According to r2SCAN, Mg2HfGeO6 in P-1 (no spin) has a density of 5.62 g/cm³ and a cohesive energy of 5.93 eV/atom. According to r2SCAN, Cu3InO6 in C2/m has a density of 5.86 g/cm³, an energy above competing phases of 28 meV/atom, a cohesive energy of 4.02 eV/atom and a states at Fermi level of 0.22 per eV per atom.